First-principles data

Si2Cl6 adsorbed on (100)-oriented, Co/Si-terminated CoSi after prior adsorption of 3.4 CO per nm², in-plane cell area 1.17 nm² by rev-vdW-DF2 → net adsorbate charge (Bader partitioning of the electron density) -0.52 e, work function change upon adsorption, ΔΦ 0.17 eV, upper end of the adsorbate's harmonic vibrational spectrum 565 cm⁻¹
CH4/H2S-precovered zinc-blende ZnS(110) (one H2S per top Zn, 33% split into SH and H), adsorbed as the whole molecule, 0.82 per square nanometre by r²SCAN+rVV10 → Bader net charge on the adsorbed molecule or its fragments 0.00 e, change in vacuum level on adsorption -0.07 eV
CH3CH adsorbed on Ir(100) by rev-vdW-DF2 → net adsorbate charge (Bader partitioning of the electron density) -0.13 e, adsorption-induced work function shift Δφ for a surface area of 1.19 nm² per adsorbate -0.39 eV, upper end of the adsorbate's harmonic vibrational spectrum 2961 cm⁻¹
SiHI2 adsorbed on Si-terminated CoSi2(111) precovered with 2.7 Me-amd per nm², 1.49 nm² cell, Me-amd: N,N'-dimethylacetamidinate by rev-vdW-DF2 (remark: the layer rearranges into a higher form than its reference, and a lower one may exist; the layer has a lower arrangement that the search missed) → net adsorbate charge (Bader partitioning of the electron density) -0.46 e, work function change upon adsorption, ΔΦ 0.85 eV, upper end of the adsorbate's harmonic vibrational spectrum 2038 cm⁻¹
SiH(NMe2)3 adsorbed on GaN(0001), with NH2 on three in four of the top Ga atoms and NH3 on the rest, adsorbed as the whole molecule, 0.95 per square nanometre by r²SCAN+rVV10 (remark: the slab has an unscreened polarization field) → Bader net charge on the adsorbed molecule or its fragments 0.01 e, change in vacuum level on adsorption -0.37 eV
(CH3)3SiN(CH3)2 adsorbed on bare Ni(100), adsorbed as the whole molecule, 1.04 per square nanometre by r²SCAN+rVV10 → Bader net charge on the adsorbed molecule or its fragments 0.00 e, adsorption-induced work function change -1.50 eV, unsigned net spin moment of the adsorbate by Hirshfeld population analysis 0.07 μB
B2H6 adsorbed on θ-TaN(0001), with a full layer of NH in the places of the next N, coverage 1.12 per nm², intact by r²SCAN+rVV10 (remark: an idealized termination) → Bader net charge on the adsorbed molecule or its fragments -0.03 e, adsorption-induced work function change 0.13 eV
atomic H adsorbed on Al/Rh-terminated RhAl(110) precovered with 4.9 AlCl per nm², 1.01 nm² cell by rev-vdW-DF2 → net adsorbate charge (Bader partitioning of the electron density) -0.32 e, work function change upon adsorption, ΔΦ -0.07 eV, upper end of the adsorbate's harmonic vibrational spectrum 1076 cm⁻¹
Hf(NMe2)4 adsorbed on Ge(100)-(2×1), with one SH and one H on each dimer, and every SH on the same side of the row, adsorbed as the whole molecule, 0.78 per square nanometre by r²SCAN+rVV10 (remark: at best metastable, as a reacted form is lower in r2SCAN+rVV10) → Bader net charge on the adsorbed molecule or its fragments 0.00 e, change in vacuum level on adsorption -0.32 eV
Rh(CH2CHCH2)(CO) adsorbed on the Si-terminated (011) surface of MnP-type RhSi (axes b < a < c) with 15.2 Si per nm² adsorbed beforehand, in-plane cell area 1.58 nm² by rev-vdW-DF2 → net adsorbate charge (Bader partitioning of the electron density) -1.98 e, work function change upon adsorption, ΔΦ -0.19 eV, upper end of the adsorbate's harmonic vibrational spectrum 3016 cm⁻¹
AlH3(N(CH3)3) on the O-covered Mo(110) surface (10.7 O nm⁻²), in-plane cell area 1.12 nm² by rev-vdW-DF2 (remark: the layer rearranges into a higher form than its reference, and a lower one may exist; an adsorbed state may be short-lived; it may split as it lands; the layer has a lower arrangement that the search missed) → net adsorbate charge (Bader partitioning of the electron density) 0.31 e, work function change upon adsorption, ΔΦ -2.11 eV, upper end of the adsorbate's harmonic vibrational spectrum 3048 cm⁻¹
EtCOOH adsorbed on bare monoclinic HfO2(-111), adsorbed as the whole molecule, 0.76 per square nanometre by r²SCAN+rVV10 (remark: at best metastable, as a reacted form is lower in r2SCAN+rVV10; a bond of the surface opens) → Bader net charge on the adsorbed molecule or its fragments -0.11 e, change in vacuum level on adsorption -0.24 eV